{"compound": "Cl-atom loss on electron ionization of gaseous InClI2 (products: InI2⁺ + Cl + 2 e⁻)", "method": "B2GP-PLYP-D3(BJ)//ωB97X-D3(BJ)", "remark": "not checked against measurements", "thermochemical onset at 0 K [eV]": 10.86}
{"compound": "gas-phase dissociative ionization e⁻ + SiH3(CH2SiMe3) → SiH2(CH2SiMe3) + H⁺ + 2 e⁻", "method": "PBE0-D3(BJ)//ωB97X-D3(BJ)", "remark": "not checked against measurements", "thermochemical onset at 0 K [eV]": 17.32}
{"compound": "the gas-phase dissociative ionization e⁻ + OF → O + F⁺ + 2 e⁻", "method": "CCSD(T)//ωB97X-D3(BJ)", "remark": "not checked against measurements", "thermochemical onset at 0 K [eV]": 19.45}
{"compound": "SbCl2 + I⁺ + 2e⁻ channel in the electron ionization of gas-phase SbCl2I", "method": "ωB97M-V//ωB97X-D3(BJ)", "remark": "not checked against measurements", "thermochemical onset at 0 K [eV]": 12.34}
{"compound": "gas-phase ion-pair formation e⁻ + B(allyl)Cl2 → B(allyl)Cl⁺ + Cl⁻ + e⁻", "method": "PBE0-D3(BJ)//ωB97X-D3(BJ)", "remark": "not checked against measurements", "thermochemical onset at 0 K [eV]": 8.13}
{"compound": "gas-phase DEA reaction SiF2ClI + e⁻ → SiF2Cl⁻ + I", "method": "PBE0-D3(BJ)//ωB97X-D3(BJ)", "remark": "not checked against measurements", "thermochemical onset at 0 K [eV]": 0.73}
{"compound": "loss of Cl⁻ from AlCl(NiPr2) on gas-phase electron attachment to leave neutral Al(NiPr2)", "method": "ωB97M-V//ωB97X-D3(BJ)", "remark": "not checked against measurements", "thermochemical onset at 0 K [eV]": -0.40}
{"compound": "gas-phase dissociative electron attachment e⁻ + Ge(O)Me2 → GeMe2 + O⁻", "method": "CCSD(T)//ωB97X-D3(BJ)", "remark": "not checked against measurements; a structure keeps a stray imaginary mode", "thermochemical onset at 0 K [eV]": 3.47}